hexagonal Nb4C2SbAs [No. 187] by r²SCAN -> average Bader volume per Nb atom 13.0 Å^3, average Bader volume per C atom 12.1 Å^3, average Bader volume per Sb atom 24.7 Å^3, average Bader volume per As atom 20.5 Å^3
hexagonal CaCu2Zn [No. 194] by r²SCAN -> ε″ (interband, 0.5 eV) 70, ε″ (interband, 0.75 eV) 22, ε″ (interband, 1 eV) 21, ε″ (interband, 1.25 eV) 8.2, ε″ (interband, 1.5 eV) 4.6, ε″ (interband, 2 eV) 2.7